Computed values

formula	case	functional	remark	B–Ge bond length of the newly formed bond in the product [Å]
Ge(100)-2×1:H, with a single H on every dimer atom	reaction Ge-H* + B2H6 → Ge-B2H5* + H2, 1.28 nm² surface unit cell	r2SCAN+rVV10	other bonds change too	2.06